DFT results

At the r²SCAN level, an In atom (bonded to 5 O; 2.73 Å from the defect) at an O vacancy (charge +2; the missing O was bonded to 3 In and 1 Zn; nearest metals In at 2.3 Å, Zn at 2.4 Å, In at 2.7 Å, In at 2.8 Å and In at 3.0 Å) in amorphous In-Zn mixed oxide with a molar In-to-Zn ratio of 2:1 (remark: such values missed their lab check, which had only other elements; a learned potential made the glass; includes a lasting rearrangement of the glass) shows a ¹¹⁵In quadrupolar coupling constant C_Q of -306 MHz and a ηQ of 0.07.